DFT results

Formula, Space group, Case, Theory, Mean outward shift of the defect site's first shell of neighbours [Å], Largest shift of a host atom [Å]
cubic Rb2LiInF6, Fm-3m, "neutral Rb vacancy, 40-site supercell", DFT (r2SCAN), 0.058, 0.137